Simulation summary

When tetragonal Ta-Ir-Rh-Zn compound TaIrRhZn [I$\bar{4}$m2] is calculated with PET-OMat-S (machine-learned potential), the bulk elastic modulus is 229 GPa.
When cubic Zr-Ir-Co-Al compound ZrIrCoAl [F$\bar{4}$3m] is calculated with DFT-PBEsol, the bulk elastic modulus is 199 GPa.
When orthorhombic silver tin telluride AgSn$_2$Te$_3$ [Immm] is calculated with PET-MAD-S 1.6 (machine-learned potential), the bulk elastic modulus is 43 GPa.
When tetragonal Rh-Al-In compound Rh$_3$Al$_2$In [P4/mmm] is calculated with PET-OMat-S (machine-learned potential), the bulk elastic modulus is 169 GPa.
When hexagonal Sc-Cu-In compound ScCuIn [P6$_3$/mmc] is calculated with hybrid DFT (HSE06), the bulk elastic modulus is 83 GPa.
We ran DFT-PBEsol on tetragonal AsInO$_8$SbY [I$\bar{4}$m2] and found that its bulk elastic modulus is 140 GPa.
We ran DFT-PBEsol on orthorhombic dititanium nitride [Pmmn] and found that its bulk elastic modulus is 179 GPa.
When tetragonal strontium lanthanum silver fluoride Sr$_2$LaAgF$_8$ [I4/mmm] is calculated with PET-MAD-S 1.6 (machine-learned potential), the bulk elastic modulus is 72 GPa.
When tetragonal Nb-Cu compound NbCu [P4/mmm] is calculated with DFT (LDA), the bulk elastic modulus is 194 GPa.
We ran HSE12 on tetragonal Ca$_2$CdNSb [P4/mmm] and found that its bulk elastic modulus is 68 GPa.
We ran SevenNet-0+D3(BJ) (machine-learned potential) on hexagonal Ga$_4$SSe$_3$ [P6$_3$mc] and found that its bulk elastic modulus is 28 GPa.
We ran MACE-MPA-0+D3(BJ) (machine-learned potential) on triclinic N$_5$PSc$_2$Si$_2$Sr$_2$ [P1] and found that its bulk elastic modulus is 92 GPa.
When trigonal CsF$_6$RbSe [P3m1] is calculated with hybrid DFT (HSE06), the bulk elastic modulus is 20 GPa.
When monoclinic BrGaSe [P2$_1$/m] is calculated with SevenNet-0+D3(BJ) (machine-learned potential) (remark: doubtful: it relaxed to a cell whose proportions differ from the given one's by over 8%), the bulk elastic modulus is 15 GPa.
We ran DFT (r2SCAN) on hexagonal barium monoselenide [P6$_3$/mmc] and found that its bulk elastic modulus is 37 GPa. As measured, BaSe (Fm-3m) has a bulk modulus of 39.6 GPa (298 K, isothermal).
We ran GAM on tetragonal gallium tin telluride Ga$_2$SnTe [I$\bar{4}$2d] and found that its bulk elastic modulus is 28 GPa.
We ran PET-OMAD-S (machine-learned potential) on orthorhombic strontium palladium platinum germanide Sr$_2$PdPtGe$_6$ [Amm2] and found that its bulk elastic modulus is 79 GPa.
When InPtPd2 [P4/mmm] is calculated with SOGGA11, the bulk elastic modulus is 162 GPa.
When rhombohedral indium gallium arsenide InGa$_5$As$_6$ [R3] is calculated with DFT-PBEsol, the bulk elastic modulus is 66 GPa.
We ran DFT-PBEsol on monoclinic titanium niobium molybdenum nitride TiNbMoN$_3$ [Cm] and found that its bulk elastic modulus is 338 GPa.
When monoclinic lutetium aluminum tin oxide Lu$_2$AlSn$_3$O$_6$ [C2/m] is calculated with MACE-MPA-0 (machine-learned potential), the bulk elastic modulus is 112 GPa.
We ran PET-OMAD-S (machine-learned potential) on tetragonal GeSe$_5$Sr$_4$ [I4] and found that its bulk elastic modulus is 43 GPa.
We ran DFT-PBEsol on cubic Zr-Zn compound ZrZn$_7$ [Fm$\bar{3}$m] and found that its bulk elastic modulus is 89 GPa.
We ran PET-OMat-S (machine-learned potential) on GaAl5As5Sb [P3m1] and found that its bulk elastic modulus is 62 GPa.